DFT results

| crystal | symmetry | system | theory | remark | result |
|---|---|---|---|---|---|
| LaCu2Ga3 | P6/mmm | - | optPBE-vdW | - | density of states N(E) averaged over approximately EF ± 0.4 eV 0.344 states/eV per atom |
| GaNi4Ir2Si | P-4m2, tetragonal | - | r²SCAN | - | density of states N(E) averaged over approximately EF ± 0.4 eV 0.731 states/eV per atom; spin polarisation in the vicinity of the Fermi level -50.29 %; maximum local spin moment 0.818 μB |
| ordered Cd0.5Hg0.5As2 | F222, orthorhombic | - | PBEsol+D3 | - | density of states N(E) averaged over approximately EF ± 0.4 eV 0.127 states/eV per atom |
| Ga2In4PdLa | P4/mmm, tetragonal | neutral interstitial O atom (O_i), calculated in a cell of 32 atoms | BEEF-vdW | - | density of states N(E) averaged over approximately EF ± 0.4 eV 0.331 states/eV per atom |
| AuZr2C | P63/mmc, hexagonal | - | GGA-PBEsol | - | density of states N(E) averaged over approximately EF ± 0.4 eV 0.692 states/eV per atom |
| Mn2VNb | P4/mmm, tetragonal | Mg dopant on a Mn site (Mg_Mn), 25% Mg doping | v2-sregTM | - | density of states N(E) averaged over approximately EF ± 0.4 eV 0.710 states/eV per atom |
| AlZnLa | P4/nmm, tetragonal | - | optB86b-vdW | - | density of states N(E) averaged over approximately EF ± 0.4 eV 0.822 states/eV per atom |
| Mo3VS6Se2 | P3m1 | - | LDA | - | density of states N(E) averaged over approximately EF ± 0.4 eV 0.220 states/eV per atom; spin polarisation in the vicinity of the Fermi level -10.75 %; maximum local spin moment 0.549 μB |
| NbTaC | P3m1, trigonal | vanadium dopant on a Nb site, 16.7% V doping | r²SCAN | - | density of states N(E) averaged over approximately EF ± 0.4 eV 0.324 states/eV per atom |
| Pd4ScBa2Sb3 | P-4m2, tetragonal | Bi dopant on a Sb site (Bi_Sb) (5-fold site), 16.7% Bi doping | HSEsol | - | density of states N(E) averaged over approximately EF ± 0.4 eV 0.413 states/eV per atom |
| Ga4PdRh2Y | R-3m, rhombohedral | neutral Pd vacancy (V_Pd), calculated in a cell of 32 atoms | HSE06 | - | density of states N(E) averaged over approximately EF ± 0.4 eV 0.377 states/eV per atom |
| WHfSi2C4 | P3m1, trigonal | Ge dopant on a C site (Ge_C) (next to 4 Si), 1 in every 16 substituted | r2SCAN+D3(BJ)-ATM | - | density of states N(E) averaged over approximately EF ± 0.4 eV 0.326 states/eV per atom |
| Zr3Pd4P4 | Immm | neutral P interstitial, 33-atom cell | HSE06 | doubtful: the cell, or its vacuum, may be too small for this result | density of states N(E) averaged over approximately EF ± 0.4 eV 0.281 states/eV per atom |
| WNb11 | Immm, orthorhombic | neutral Nb vacancy (V_Nb) (site 5 of 5), calculated in a cell of 36 atoms | GAM | - | density of states N(E) averaged over approximately EF ± 0.4 eV 1.309 states/eV per atom |
| PdLa2As2 | P63/mmc, hexagonal | neutral La interstitial (La_i), calculated in a cell of 30 atoms | optB88-vdW | - | density of states N(E) averaged over approximately EF ± 0.4 eV 0.324 states/eV per atom |
| AgNiMg2 | Fm-3m, cubic | neutral Ni vacancy (V_Ni), calculated in a cell of 32 atoms | LDA | - | density of states N(E) averaged over approximately EF ± 0.4 eV 0.397 states/eV per atom |
| Al3IrY2 | P63/mmc, hexagonal | Ca dopant on an Y site (Ca_Y), 1 in every 12 substituted | HSEsol | - | density of states N(E) averaged over approximately EF ± 0.4 eV 0.281 states/eV per atom |
| V5B2Ge | Fmmm, orthorhombic | Ga dopant on a Ge site (Ga_Ge), 1 in every 4 substituted | GAM | - | density of states N(E) averaged over approximately EF ± 0.4 eV 0.500 states/eV per atom |
| ordered Sr1.5Ca1.5Sn5 | C2, monoclinic | - | r²SCAN | - | density of states N(E) averaged over approximately EF ± 0.4 eV 0.372 states/eV per atom; arithmetic mean of the Voigt and Reuss shear moduli 20.26 GPa; Hill Young's modulus EH 51.41 GPa; ΔE_mix vs. Cmcm Sr3Sn5 and Cmcm Ca3Sn5 16.38 meV/atom; ν_VRH 0.269; longitudinal wave speed cL in a polycrystal 3.445 km s⁻¹ |
| TaRu3Si2 | P4/mmm | - | OFR2 | doubtful: the average over energy may be far from the value at the Fermi level itself, and can even change the other way | density of states N(E) averaged over approximately EF ± 0.4 eV 0.524 states/eV per atom |
| PdZrAs | P31m, trigonal | Nb dopant on a Zr site (Nb_Zr), 1 in every 9 substituted | r2SCAN+SOC | - | density of states N(E) averaged over approximately EF ± 0.4 eV 0.568 states/eV per atom |
| SrCaAuSi3 | Fmmm | Sb substituting for Si (site 1 of 2), 1 in 12 | r2SCAN+SOC | - | density of states N(E) averaged over approximately EF ± 0.4 eV 0.230 states/eV per atom |
| Sc8C2N3 | C2/m, monoclinic | P dopant on a C site (P_C), 1 in every 4 substituted | BEEF-vdW | - | density of states N(E) averaged over approximately EF ± 0.4 eV 0.533 states/eV per atom |
| Zr3CN2 | P-6m2, hexagonal | O dopant on a N site (O_N) (site 1 of 2), 1 in every 12 substituted | GGA-PBEsol | doubtful: the average over energy may be far from the value at the Fermi level itself, and can even change the other way | density of states N(E) averaged over approximately EF ± 0.4 eV 0.263 states/eV per atom |
| Al2ZnTa | P4/mmm, tetragonal | - | GGA-PBEsol | - | density of states N(E) averaged over approximately EF ± 0.4 eV 0.437 states/eV per atom |
| rutile vanadium dioxide | - | - | LDA | - | density of states N(E) averaged over approximately EF ± 0.4 eV 0.582 states/eV per atom; spin polarisation in the vicinity of the Fermi level 67.96 %; maximum local spin moment 1.091 μB |
| Y2Au3Al4Sn | C222 | Hg substituting for Al (site 1 of 3), 1 in 12 | HISS | - | density of states N(E) averaged over approximately EF ± 0.4 eV 0.278 states/eV per atom |
| BaZn2Bi2 | I4/mmm | - | r2SCAN+SOC | - | density of states N(E) averaged over approximately EF ± 0.4 eV 0.237 states/eV per atom |
| La5Ge2Te | Fmmm, orthorhombic | - | HSE06 | - | density of states N(E) averaged over approximately EF ± 0.4 eV 0.912 states/eV per atom |
| NiCu2Co3W2 | C2, monoclinic | - | LAK | - | density of states N(E) averaged over approximately EF ± 0.4 eV 0.545 states/eV per atom |
| La8P3NTe4 | R-3m, rhombohedral | neutral P antisite on the Te site (P_Te) (site 2 of 2), calculated in a cell of 32 atoms | HSE06 | - | density of states N(E) averaged over approximately EF ± 0.4 eV 0.315 states/eV per atom |
| Y5AgZn2 | Fmmm | La substituting for Y (15-fold site), 1 in 20 | HSE12 | - | density of states N(E) averaged over approximately EF ± 0.4 eV 0.741 states/eV per atom |